DFT results

Cd5Mg2STe6 (Cm) was studied in DFT-HSE06, where its theoretical minimum direct energy gap equals 1.827 eV.
Within HSE06+D3(BJ), Ga2B4N3As3 (Amm2) is found to have a theoretical minimum direct energy gap of 1.538 eV and an orientationally averaged effective hole mass (harmonic average) of 0.470 m_e.
Within DFT-PBEsol, CaCdNb4O12 (C2/m) (under uniaxial strain of -1.5% in the [010] direction, other dimensions fixed) is found to have a theoretical minimum direct energy gap of 3.293 eV.
CdSnMg2O4 (Pmm2) was studied in vdW-DF-cx (remark: doubtful: it relaxed to a cell whose proportions differ from the given one's by over 8%), where its theoretical minimum direct energy gap equals 1.277 eV.